compound & space group & case & method & remark & E_f [eV] \\
\hline
FeRhPdZn & F-43m, no. 216 & neutral vacant Zn site, vs. pure elements, 32 atoms/cell & PBEsol & - & 2.0 \\
NiAg8In5 & Pm, no. 6 & neutral vacant In site (site 5 of 5), vs. pure elements, 28 atoms/cell & PBEsol & - & 0.9 \\
Sc2Pt2In & P4/mbm & neutral Pt vacancy, 30-atom cell, from the pure elements & MACE-MPA-0 (machine-learned potential) & - & 2.1 \\
LaAg5 & F-43m, no. 216 & neutral antisite La on the Ag sublattice (16-fold site), La-rich limit, 24-atom supercell & r2SCAN & - & 0.5 \\
AgCu2Al & P4mm, no. 99 & neutral vacant Cu site (9-fold site), vs. pure elements, 32 atoms/cell & BEEF-vdW & doubtful: it includes the strain energy of another functional's geometry & 0.4 \\
AuSnSb2 & I-42d & neutral O interstitial, 32-atom cell, from the pure elements & LDA & doubtful: it includes the strain energy of another functional's geometry & -1.4 \\
V3NiO8 & C2, no. 5 & neutral H interstitial, vs. pure elements, 24 atoms/cell & r2SCAN & doubtful: it includes the strain energy of another functional's geometry & 0.0 \\
Cu9Zn2Ge & P4/mmm, no. 123 & neutral vacant Cu site (site 2 of 4), vs. pure elements, 48 atoms/cell & PBEsol & doubtful: the cell may not be fully relaxed & 1.0 \\
Ga4BAs5 & R3m & neutral B vacancy, 40-atom cell, from the pure elements & PET-OMat-S (machine-learned potential) & - & 0.1 \\
Y2IrNiB2N2 & P-4m2, no. 115 & neutral vacant Ir site, vs. pure elements, 32 atoms/cell & LDA & doubtful: it includes the strain energy of another functional's geometry & 3.8 \\
Hf3IrAu2Al3 & P31m, no. 157 & neutral antisite Hf on the Au sublattice, vs. pure elements, 27 atoms/cell & MACE-MPA-0 (machine-learned potential) & - & 3.0 \\
Hg2Zn2OF6 & Fd-3m, no. 227 & neutral interstitial O, vs. pure elements, 44 atoms/cell & r²SCAN+rVV10 & - & 0.9 \\
Pt2SnSb3 & Pm, no. 6 & neutral vacant Sb site (site 3 of 3), vs. pure elements, 24 atoms/cell & LDA & doubtful: it includes the strain energy of another functional's geometry & 3.4 \\
In3Ga2As4Sb & Cm & neutral F interstitial, 30-atom cell, from the pure elements & PBEsol & - & -1.6 \\
SrMg2Pd & Cmcm, no. 63 & neutral vacant Mg site, vs. pure elements, 32 atoms/cell & r2SCAN & - & 1.2 \\
HfZr3NbN5 & R3m & neutral B interstitial, 30-atom cell, from the pure elements & r²SCAN+D3(BJ)-ATM & - & 3.7 \\